Computed values

Crystal, System, Functional, Remark, Initial-state Zn 1s binding energy relative to the average for zinc in the defect-free film [eV], Initial-state Zn 1s core-level shift (CLS) from the same atom's binding energy in the pristine structure [eV]
a-InGaZnO4 obtained at a quenching rate of 3 K ps⁻¹, "Zn atom (bonded to 4 O; to 5 O without the defect; 3.96 Å from the defect) at an O vacancy holding one H (charge +1; as H on metal; the missing O was bonded to 1 In and 2 Ga; nearest metals Ga at 1.5 Å, Ga at 2.0 Å, In at 2.5 Å, In at 3.2 Å and Ga at 3.6 Å)", r²SCAN, "not checked against measurements; a learned potential made the glass; includes a lasting rearrangement of the glass; without the cell's charged background, about 0.2 eV higher per unit of positive charge; with the core hole its sign may differ", -0.04, -0.03